crystal & symmetry & functional & density of states within about 0.2 eV of the Fermi energy [states/eV per atom] & avg. Fermi velocity v_F [10⁵ m/s] & VRH shear modulus G [GPa] & Hill-averaged Young's modulus [GPa] & c11 [GPa] & c12 [GPa] \\
\hline
Hg2TeS & R-3m & GGA-PBE & 0.525 & 5.624 & 13.12 & 36.46 & 71.60 & 46.64 \\